Computed values

| Crystal | Symmetry | Case | Theory | Remark | Result |
|---|---|---|---|---|---|
| the aqueous cleavage of the Si-H bond of Si(OH)-H on an edge of a ten-atom cage cut from silicon and capped with H, as on a (100) face (a cluster model of silicon) by HF with H3O⁺ | - | 3 further explicit waters, etchant at 1 mol/L, its parts already together, associative path | B3LYP-D4/C-PCM | this method missed its lab check | increase in Gibbs energy at 25 °C across the pair of points setting the barrier in ωB97M-V 92.6 kJ/mol |
| α-cristobalite SiO<sub>2</sub>(101) with a single-silanol density of 4.9 nm⁻² | - | band of the Si-O stretch of OH bonded to Si (mixed with the motion of the slab's own bonds; 2 modes per cell) at the reacting site after the step O-H* + Si(nPr)Cl3 → O-Si(nPr)Cl2* + HCl, cell covering 1.6 square nanometres | PBEsol | the product may have lower forms | average interatomic distance in the bonds that stretch 1.626 Å |
| the reaction P(CH3)3* → P(CH3)2* + CH3* on Al/Cu-terminated η2-CuAl(001) (axes b < c < a) | - | - | harmonic transition-state theory on RPBE//rev-vdW-DF2 | - | log10 of the forward rate coefficient in s⁻¹ at 200 °C -5.6; log10 of the forward rate coefficient in s⁻¹ at 300 °C -2.2; log10 of the forward rate coefficient in s⁻¹ at 400 °C 0.2; log10(k<sub>rev</sub>/s⁻¹) at 300 °C, per site at unit coverages -8.1; log10 of the reaction probability per incident gas molecule at 300 °C -13.7 |
| amorphous Ga-Zn-O with Ga:Zn = 5:1 | - | Ga atom (bonded to 4 O at 1.85 to 1.93 Å), undefected host, quenched structure no. 3 | r2SCAN with semicore states | such values missed their lab check; a learned potential made the glass | nuclear quadrupole coupling constant C_Q of ⁷¹Ga 28.2 MHz |
| amorphous In-Zn-O with In:Zn = 2:1 | - | 11 O atoms (those within 4 Å of the defect) at interstitial H (charge -1; as H on metal; nearest metals Zn at 2.0 Å, In at 2.0 Å, Zn at 2.0 Å, Zn at 2.3 Å and Zn at 3.1 Å) | r2SCAN | not checked against measurements; a learned potential made the glass; it may ionize in a larger cell; usually not the lowest form at this charge; without the cell's charged background, about 0.2 eV higher per unit of positive charge | site-averaged initial-state O 1s CLBE shift relative to the same sites without the defect -0.10 eV |
| ScAl<sub>3</sub> | Pm-3m, No. 221 | L1_2 phase, under uniaxial tensile stress along [221] | r2SCAN | - | volume change at 1% tensile strain 0.7 %; volume change at 2.5% tensile strain 1.8 %; volume change at 5% tensile strain 3.5 %; volume change at 7.5% tensile strain 5.1 %; volume change at 10% tensile strain 6.4 %; volume change at 12.5% tensile strain 7.7 % |
| Lu_Mo point defect in suspended monolayer 2H-MoS<sub>2</sub> | - | - | rev-vdW-DF2 | such values missed their lab check | ε(1-/2-) − E<sub>v</sub> 1.82 eV; E<sub>c</sub> − ε(1-/2-) -0.09 eV; (-1/-2) charge transition level relative to the vacuum level -4.34 eV |
| ZrO<sub>2</sub>(-111) (monoclinic phase, bare surface) | - | reaction Zr(CH3COO)4* + 4 H* (on O) → Zr vacancy holding 4 H + Zr(CH3COO)4(g) at a top Zr atom (originally bonded to 6 O), simulation cell with a 1.33 nm² cross-section parallel to the surface | rev-vdW-DF2//r2SCAN+rVV10 | not checked against measurements; a state may be metastable | desorption energy of the volatile etch product 4.38 eV |
| reaction Ru(CH2CHCHCH2)(PhEt)* → Ru(cyclo[C(CHCH3)CHCHCHCHCH])(CH2CHCHCH2)* + H* on Ru(0001) precovered with 5.0 O per nm² | - | 1.59 nm² cell, PhEt: ethylbenzene | optB88-vdW//rev-vdW-DF2 | the same calculation in rev-vdW-DF2 missed its lab check on clean surfaces' barriers; a pose with a barely broken bond is lower; an adsorbed state may be short-lived | forward barrier E<sub>a</sub>,fwd, referenced to the adsorbed reactant 0.42 eV |
| sphalerite (ZnS) | - | W<sub>i</sub> defect | r2SCAN | - | Bader charge of the W atom in charge state +3 1.35 e; Bader charge of the W atom in charge state +2 1.08 e; Bader charge of the W atom in charge state +1 0.83 e; Bader charge of the W atom in charge state 0 0.58 e; Bader charge of the W atom in charge state -1 0.52 e |
| one Ni adatom at the A step of Rh(111), the step with a square microfacet | - | - | transition-state theory on PBEsol | the same calculation in r2SCAN+rVV10 missed its lab check on barriers; the prefactor is assumed, and may be tenfold off | k<sub>ex</sub>,down per path (T = 25 °C) 71 s⁻¹; k<sub>ex</sub>,down per path (T = 100 °C) 9400 s⁻¹; k<sub>ex</sub>,down per path (T = 250 °C) 2.4e+06 s⁻¹; k<sub>ex</sub>,down per path (T = 400 °C) 5.3e+07 s⁻¹ |
| amorphous 3:1:1 indium-gallium-zinc oxide | - | O atom (bonded to 3 In and 1 Ga at 1.86 to 2.32 Å), undefected host, quenched structure no. 8 | LAK on r2SCAN geometries | such values missed their lab check; a learned potential made the glass | ¹⁷O quadrupolar coupling constant C_Q -2.80 MHz |
| Hf<sub>0.5</sub>Zr<sub>0.5</sub>O<sub>2</sub>:Ba (Pca2₁, 3.12% cation-site substitution, 1.56% of O sites vacant for charge balance) | - | (111)-oriented film at -3% biaxial strain, single Zr<sub>16</sub>Hf<sub>15</sub>BaO<sub>63</sub> special quasirandom structure, lowest unconstrained polarization-switching path found for 32 formula units | r2SCAN | not checked against measurements | energy barrier for polarization reversal 22.6 meV per formula unit |
| bilayer van der Waals heterostructure of MgBr<sub>2</sub> on GaSe in the antiparallel AbbA CbA configuration | - | bottom-up stacking notation, uppercase anions, strained into a commensurate 1×1 cell | HSE06-D3(BJ) on r2SCAN+rVV10 geometries | not checked against measurements | change in electrostatic potential from the bottom vacuum to the top vacuum 99.9 mV |
| ScF<sub>3</sub>(100) at its fivefold site | - | reaction Sc(dmae)2* + F* + Hdmae(g) → Sc(dmae)3* + HF(g) (dmae = 2-dimethylaminoethoxide) at a top Sc atom (originally bonded to 5 F), simulation cell with a 1.62 nm² cross-section parallel to the surface | ωB97M-V//r2SCAN+rVV10 | not checked against measurements; a state may be metastable; crowded by its periodic images; includes a rearrangement of the surface | reaction energy of the ligand's uptake -0.48 eV |
| reaction HfCpNCl* → HfCpCl* + N* on Hf/N-terminated HfN(100) | - | - | harmonic transition-state theory on RPBE//rev-vdW-DF2 | - | log10 of the forward rate coefficient in s⁻¹ at 200 °C -15.5; log10 of the forward rate coefficient in s⁻¹ at 300 °C -10.6; log10 of the forward rate coefficient in s⁻¹ at 400 °C -7.1; log10(k<sub>rev</sub>/s⁻¹) at 300 °C, per site at unit coverages 8.0 |
| α-Al2O3 | R-3c | La on Al's site next to Zr on Al's site, charge 0, spin 1/2, about C3 symmetry, nucleus: La with 9 O at 2.15 to 2.95 Å, part of the defect, 3.04 Å from the atom with the most spin | HSE06 | hardly checked against measurements for such a metal; the isotropic part lacks core polarization | smallest-magnitude principal value of the ¹³⁹La hyperfine tensor -1.20 MHz; principal ¹³⁹La hyperfine coupling of second-largest magnitude -1.20 MHz; largest-magnitude principal value of the HFC tensor A(¹³⁹La) 10.3 MHz |
| ligand redistribution MoH(O)<sub>2</sub>I(g) + SiH<sub>4</sub>(g) → MoH<sub>2</sub>(O)<sub>2</sub>(g) + SiH<sub>3</sub>I(g) | - | - | ωB97X-D3(BJ) | - | distance between the newly bonded Mo and H atoms in the first product 1.72 Å; Mo–H Mayer bond order in the first product (new bond) 0.94; Hirshfeld charge of Mo in the first product 0.86 e; Si–I internuclear separation for the new bond in the second-listed product 2.42 Å; Mayer bond order (MBO) of the newly formed Si–I bond in the second product 1.14; Hirshfeld partial charge q(Si) in the second product 0.28 e |
| Sn-substituted Pca2₁ HfO<sub>2</sub>, 6.25% of cation sites | - | (001) film, 0% epitaxial strain, one Hf<sub>30</sub>Sn<sub>2</sub>O<sub>64</sub> SQS supercell | PBEsol | not checked against measurements | calculated band gap (counting any defect levels) 3.76 eV |
| an extra W atom in hydrogenated amorphous silicon, with 10% H | - | charge +2, Fermi level at mid-gap, mean over cells' lowest sites | PBEsol on r2SCAN geometries | not checked against measurements; a learned potential made the glass; charge or spin leaves the guest in some cells; an electronic state is unsure | insertion energy relative to bulk W 0.66 eV; E<sub>sol</sub> vs. isolated W atom -8.48 eV |
| Co | Fm-3m | Mn-N pair (Mn on Co's site and interstitial N), 108-site supercell, 3.96 Å apart, sharing 1 host neighbour, N beside 6 Co | PBEsol on rescaled r2SCAN geometries | not checked against measurements | E<sub>bind</sub> (> 0 attractive, < 0 repulsive) -0.007 eV |
| Al<sub>2</sub>SbAs | P-4m2, No. 115 | Mo<sub>i</sub> defect, chemically ordered alloy | r2SCAN+rVV10 with HSE06 band edges | a lower state may be missing; spin-orbit coupling matters here, and is left out; less sure for a partly filled d or f shell; a charge may not be stable | ε(2+/1+) − E<sub>v</sub> 0.23 eV; E<sub>c</sub> − ε(2+/1+) 1.10 eV |
| clean Si0.5Ge0.5(001)-2×1 | - | band of the bend of SiH bonded to two Ge and Si (2 modes per cell) at the reacting site after the step SiH2Cl2(g) → SiHCl2* + H* (at the two atoms of one dimer (bare Si and bare Si)), 2.5 nm² cell | r2SCAN+rVV10 | not checked against measurements; the product may have lower forms | per-cell infrared absorption intensity for light polarized normal to the surface 0.8 km/mol |
| oxidative addition reaction Rh(Me-amd)(CO)<sub>2</sub>(g) + HBr(g) → RhH(Me-amd)Br(CO)<sub>2</sub>(g) | - | Me-amd: N,N'-dimethylacetamidinate | ωB97X-D3(BJ) | the path may end in a higher isomer of the product | product Br-H distance for the bond that was broken 4.12 Å; MBO of the broken Br–H bond in the product 0.07; r(Rh–Br) for the bond formed in the product 2.58 Å; MBO(Rh–Br) for the new bond in the product 0.80; r(Rh–H) for the bond formed in the product 1.54 Å; MBO(Rh–H) for the new bond in the product 0.85 |
| SiC | P6<sub>3</sub>mc, No. 186 | copper interstitial at the (0001)-plane quadruple Shockley fault (4SSF) with stacking sequence (4,4), 4H, Zhdanov sequence towards the Si face, q = +1 | r2SCAN (VASP) | - | Bader atomic charge of Cu, minimum-energy site close to the fault's middle 0.3 e; shortest Cu-C distance on the lowest site near the fault's middle 1.966 Å |
| Pt segregant at the Ti-terminated Ru(0001)/TiN(111) coincidence interface | - | solute at the most open of the Ru sites, 1.01 nm² of interface per solute, matching 16:13 surface unit cells, rotated 13.9°, TiN at 0.3% and 0.3% strain | r2SCAN | not checked against measurements; an idealized interface, with no sites tried inside the TiN | impurity segregation energy with respect to the substitutional position in bulk Ru (negative = attractive) -0.58 eV |
| gaseous Sn(OMe)2 | - | name: dimethoxotin | G0W0@ωB97X-D3(BJ)//ωB97X-D3(BJ) | - | BE of occupied level 1 (levels counted from the highest, degeneracies grouped) 9.6 eV |
| WSi<sub>2</sub> | I4/mmm, No. 139 | Ge solute, element-rich limits at μ<sub>i</sub> = μ<sub>i</sub>(pure element) or where a vacancy formation energy reaches zero, other compounds neglected | PBEsol on r2SCAN geometries | the same calculation in r2SCAN missed its lab check; may not be converged with the cell's size; this route is in doubt | equilibrium activation energy Q for diffusion via Si vacancies in the W-rich limit, measured from its lowest-energy site 2.25 eV; Si-rich equilibrium activation enthalpy of diffusion via V_Si, with its most stable site as the zero of energy 2.92 eV |
| short-circuited W(110)/wurtzite Al<sub>0.67</sub>Sc<sub>0.33</sub>N(0001)/W(110) capacitor | - | 10 cation layers, cation-ordered alloy with the minority species in zigzag chains, body-centered cubic W strained into lattice match with the film, sharp-interface monodomain model | TASK on r2SCAN+rVV10 geometries | the same calculation in HSE06 missed its lab check | electron barrier height for polarization directed away from the interface 1.30 eV; electron barrier Φ<sub>e</sub> at the interface with positive bound polarization charge 1.86 eV; hole Schottky barrier height with polarization pointing away from the interface 2.68 eV; hole Schottky barrier height with polarization pointing toward the interface 2.12 eV |
| decomposition of MoOCl<sub>4</sub>* to MoOCl<sub>3</sub>* + Cl* over silicon-terminated Mo<sub>3</sub>Si(110) with preadsorbed hydrogen (14.8 atoms/nm²) | - | 1.35 nm² of surface per periodic cell | rev-vdW-DF2 | this method missed its lab check on clean surfaces' barriers; the layer rearranges into a higher form than its reference, and a lower one may exist; it may split as it lands; the saddle has no imaginary mode on a rigid slab | forward barrier E<sub>a</sub>,fwd, referenced to the adsorbed reactant 0.15 eV |
| clean Cu(110) | - | band of the rock of CH3 bonded to N (the 2nd highest in wavenumber of 4 such; one mode per cell) at the reacting site after the step SiMe3(NMe2) → SiMe3* + NMe2*, cell covering 1.1 square nanometres | rev-vdW-DF2 | not checked against measurements; the product may have lower forms | per-cell infrared absorption intensity for light polarized normal to the surface 0.0 km/mol |
| amorphous 3:1:2 indium-gallium-zinc oxide | - | O atom (of a hydroxyl; neighbours Zn at 2.14 Å (which has 4 O), In at 2.22 Å (6 O), Zn at 2.23 Å (5 O); H at 0.965 Å; 0.97 Å from the defect) at interstitial H (charge -1; as a hydroxyl; nearest metals Ga at 2.6 Å, In at 2.7 Å, In at 2.7 Å, Zn at 2.8 Å and Zn at 2.8 Å) | r2SCAN | such values missed their lab check; a learned potential made the glass; metals trap two of the electrons, and in HSE06 such forms are almost never as stable as charge +1; includes a lasting rearrangement of the glass | ¹⁷O quadrupolar coupling constant C_Q -6.39 MHz; EFG asymmetry parameter η 0.29 |